Computed values

crystal & space group & method & lattice constant a [Å] & lattice constant b [Å] & lattice constant c [Å] & density [g/cm³] & mean distance to the nearest neighbour [Å] & mean distance from Ga to its 4 nearest neighbours [Å] \\
\hline
GaAl5SbAs5 & Pmm2 & DFT (r2SCAN) & 4.073 & 4.073 & 17.24 & 4.069 & 2.481 & 2.536 \\